DFT-r2SCAN run on La2MoO6 (P21/c), neutral Mo-on-La antisite, 36-atom cell, from the pure elements finished: formation energy E_f = 6.6 eV